insertion Sn(CH₃)₄(g) + GeH₂(g) → Sn(GeH₂CH₃)(CH₃)₃(g) by ωB97X-D3(BJ) => Hirshfeld charge on the Sn in the product 0.41 e, Hirshfeld charge on the Ge in the product 0.17 e